A thin film exposing the (010) face of Cs2 Se1 (~10 Å thick, outermost Cs replaced by K) was studied in MS-B86bl, where its electron affinity χ equals 0.9 eV.